| Crystal | Space group | System | Functional | Nearest-neighbor distance of He in bulk, q = 0 [Å] | Löwdin charge of He in the bulk, charge state 0 [e] | Defect-induced volume change upon relaxation in the bulk, charge 0 [Å³] |
|---|---|---|---|---|---|---|
| SiC | F-43m | interstitial He at the C core of the 90° Shockley partial, Burgers vector 1/6⟨112⟩, line along ⟨110⟩, glide plane (111), core structure: glide set, with the double-period reconstruction, one defect per 12.3 Å of line | r²SCAN | 1.94 | 0.14 | 3.9 |